Computed values

Formula & Symmetry & Theory & Modulus of rigidity [GPa] & Young's modulus E [GPa] \\
\hline
ordered VW$_{0.5}$Mo$_{0.5}$ & F-43m, #216 & r2SCAN & 64 & 176 \\
YPaC$_2$ & R-3m, #166 & r2SCAN & 92 & 231 \\
CdIn$_2$SiAs$_4$ & I-4, #82 & r2SCAN & 31 & 79.4 \\
Rh$_7$Pt$_2$ & P-31m, #162 & r2SCAN & 144.2 & 369 \\